formula; symmetry; system; method; remark; result
aqueous H2O2 oxidation of the Ge-Si bond in a Ge(OSiH3)(SiH3)2-SiH3 cluster representing SiGe with a native oxide layer; -; pathway other than the lowest located, oxidation via two or more elementary steps, 3 additional waters treated explicitly, 1 molar etchant; LC-ωPBE-D3(BJ)/SMD//B3LYP-D4; "this method missed its lab check; ωB97M-V's barriers for Ge and SiGe are far above those from measured etch rates"; maximum Gibbs energy rise from the reactants or any minimum to a later transition state at 25 °C 120.2 kJ/mol
amorphous HfO2 with 6.7 F per nm²; -; "C atom (bonded to H and 2 C; one of 3 alike) of intact adsorbed pyridine, coverage 0.84 per nm²"; HSE06 ΔSCF on r2SCAN+rVV10 geometries; "its lab check passed, but had no case like this; one small patch, and a learned potential made the glass; the surface is metastable, as it has a lower form"; C 1s BE (vs. E_vac of the adsorbate-free surface, one-point calibration to experiment) 290.97 eV
MoOCl2* → MoCl2* + O* on the Si-terminated Mo5Si3(110) surface; -; -; harmonic transition-state theory on optB88-vdW//rev-vdW-DF2; the same calculation in rev-vdW-DF2 missed its lab check on barriers; "log10(kf/s⁻¹) at 200 °C 4.8; log10(kf/s⁻¹) at 300 °C 6.3; log10(kf/s⁻¹) at 400 °C 7.3; common logarithm of the rate constant of the back reaction in s⁻¹ per site, at 300 °C and unit coverages 0.3"
short-circuited Ag(001)/PbTiO3(001)/Ag(001) capacitor with a tetragonal P4mm film; -; 17 cation planes thick, ending in PbO, fcc Ag strained to fit the film, abrupt single-domain model; LDA on r2SCAN+rVV10 geometries; "the same calculation in r2SCAN+rVV10 missed its lab check; the electrode is strained by up to 5.0%; sensitive to the k-mesh; a band edge is near the Fermi level in r2SCAN+rVV10, so carriers may spill into the film; includes any change in the interface's bonding"; change in the interfacial barrier EC − EF on ferroelectric switching (P away from minus toward the electrode) 1.33 eV
Pt5 cluster adsorbed on monolayer MoS2; -; lowest-energy flat-lying configuration; r2SCAN+rVV10; -; "d_min(Pt-Pt) in the cluster 2.54 Å; shortest adsorbate–S(surface) distance 2.17 Å; Bader net charge on the supported cluster (positive = electron-deficient) -0.03 e; sum of the Hirshfeld spin moments of the cluster atoms 1.2 μ_B; E_adh, frozen free-cluster reference (positive = bound) 4.76 eV"
dissociative electron ionisation of an isolated Hf(GeH3)Cl3 molecule giving neutral Hf(GeH3)Cl2, Cl⁺ and 2 outgoing electrons; -; -; PBE0-D3(BJ)//ωB97X-D3(BJ); not checked against measurements; thermochemical threshold Eth(0 K) 18.35 eV
gas-phase reaction SiCl3OC(CH3)(CHC(CH3)(O)) → SiCl3OC(CH3)(CHCO) + CH3; -; -; ωB97M(2)//PBE0-D3(BJ); not checked against measurements; reaction enthalpy at 298 K 381.4 kJ/mol
gaseous TaOCl⁺; -; doublet, cation of: chlorooxotantalum; ωB97X-D3(BJ); -; "harmonic frequency 1 of 3 (lowest to highest) 229 cm-1; harmonic frequency 2 of 3 (lowest to highest) 474 cm-1; harmonic frequency 3 of 3 (lowest to highest) 1110 cm-1"
Ru; P63/mmc; As on Ru's site at the I1 stacking fault on (0001); r²SCAN; "not checked against measurements; the reference site may not be converged"; segregation energy at the site closest to the fault plane (negative = bound) -0.383 eV
amorphous Al2O3 with 7.2 OH per nm²; -; reaction O-H* + PH3 → O-PH2* + H2, 1.11 nm² cell; r2SCAN+rVV10; "this method missed its lab check on barriers; includes a surface proton's move; one patch of a glass that a learned potential made; other bonds change too; the slab has a lower form"; barrier height measured from the adsorbed state 2.38 eV
atomic Ti adsorbed on Si/Ti-terminated C54-TiSi2(131) (axes a < b < c); -; -; rev-vdW-DF2; -; "sum of net atomic Bader charges over the adsorbate 0.92 e; work function change upon adsorption at one adsorbate per 1.11 nm² -0.39 eV; highest-frequency harmonic mode of the adsorbate 261 cm-1"
the gas-phase reaction SiH2(NHtBu)2 → SiH(NHtBu) + tBuNH2; -; -; ωB97M-V//PBE0-D3(BJ); not checked against measurements; "enthalpy of activation, ΔH‡, at T = 298 K for one step 293.5 kJ/mol; one-step activation free energy at 298 K and 1 bar 292 kJ/mol; one-step activation free energy at 500 K and 1 bar 292 kJ/mol; one-step activation free energy at 700 K and 1 bar 292 kJ/mol"
PH3 adsorption complex on clean Ni(111); -; coverage 1.20 per nm², reacted: split into PH (on Ni) and 2 × H (on Ni), 2 P-H bonds opened; RPBE; "the same calculation in r2SCAN+rVV10 missed its lab check; other products may be lower"; reactive adsorption energy relative to the gas-phase molecule (negative = exothermic) -1.83 eV
Al interstitial in a-La2Si2O7; -; charge: +3, configurational average over supercells; RPA on r2SCAN's orbitals; "not checked against measurements; a learned potential made the glass; a lower path may be missing; from 1 of 2 cells"; change from r2SCAN in the barrier to migrate 10 Å from the lowest site 0.15 eV
InGaZnO4 (amorphous); -; "O atom (bonded to 3 In and 1 Ga; 3.33 Å from the defect) at an O vacancy (charge 0; the missing O was bonded to 1 In, 2 Ga and 1 Zn; nearest metals In at 1.6 Å, Zn at 2.0 Å, Ga at 2.3 Å, Ga at 2.5 Å and Ga at 2.8 Å)"; r²SCAN; "not checked against measurements; a learned potential made the glass; with the core hole its sign may differ"; "initial-state O 1s core-level binding energy shift relative to the O average in the defect-free film -0.15 eV; change in the atom's initial-state O 1s binding energy on introducing the defect 0.02 eV"
Ru/1H-MoSe2 free-standing monolayer with one Se2 double vacancy, both Se atoms of a column removed (one Ru atom); -; -; RPBE on r2SCAN+rVV10 geometries; the same calculation in r2SCAN+rVV10 missed its lab check; "depth of the deepest binding site below the free-atom energy (positive if bound) 3.88 eV; ETS − E_free atom for penetration through the sheet -2.40 eV; ΔE_min (ref. adatom on pristine sheet) -1.97 eV; transition-state energy for passing through the sheet, relative to an adatom on the pristine sheet -0.50 eV"
single Na atom on freestanding 1H-WS2 monolayer with two adjacent S vacancies in the top S layer; -; deposited from above, final relaxed position; r2SCAN+rVV10; -; "net Bader charge of Na 0.89 e; Hirshfeld spin moment of Na 0.01 μ_B; total magnetic moment 1 μ_B; nearest-neighbour Na–W distance 3.27 Å"
gaseous Ru(CO)4(NMe3); -; name: tetracarbonyl(trimethylamine)ruthenium; PBE0-D3(BJ)//ωB97X-D3(BJ); not checked against measurements; "vertical ionization energy 7.64 eV; adiabatic ionization potential 6.69 eV; electron affinity (adiabatic, anion in loosely held pieces) 1.10 eV; VDE (anion optimizes to a loose complex of fragments) 2.56 eV"
Ni3Al; Pm-3m; C trapped at a vacancy of Ni, C next to 5 Ni; r²SCAN; run without spin, though r2SCAN would give the crystal moments; "C Bader charge -0.76 e; C Bader volume 8.6 Å3"
Hf(NMe2)4 adsorbed on a free sheet of graphene; -; associative (non-dissociative) adsorption at 0.77 nm⁻²; r2SCAN+rVV10; not checked against measurements; adsorption energy (negative if bound) -0.68 eV
gas-phase protolysis Co(acac)2 + HCOOH → Co(HCOO)(acac) + Hacac; -; Hacac: acetylacetone (enol), acac: acetylacetonate; ωB97M-V//ωB97X-D3(BJ); -; "transmission coefficient κ (Eckart tunneling, highest TS, 100 °C) 1; transmission coefficient κ (Eckart tunneling, highest TS, 200 °C) 1; transmission coefficient κ (Eckart tunneling, highest TS, 300 °C) 1; transmission coefficient κ (Eckart tunneling, highest TS, 400 °C) 1"
cubic AlP; -; Y dopant on an Al site, uncharged defects, concentration 1×10^20 cm^-3; r2SCAN + T-matrix and Boltzmann transport; this method missed its lab check; "κL at 200 K 58.3 W m⁻¹ K⁻¹; κL at 400 K 34.7 W m⁻¹ K⁻¹; κL at 600 K 24.9 W m⁻¹ K⁻¹"
a-In-Zn-O (cation ratio In:Zn = 1:1); -; Zn atom (bonded to 4 O at 1.93 to 2.01 Å) (the higher in coupling of 2 such), defect-free quenched configuration #2; r2SCAN with semicore states; "such values missed their lab check; a learned potential made the glass"; ⁶⁷Zn quadrupole coupling constant (C_Q) 20.5 MHz
gas-phase atomization of SH to S + H; -; -; ωB97M-V//ωB97X-D3(BJ); not checked against measurements; D_0 3.67 eV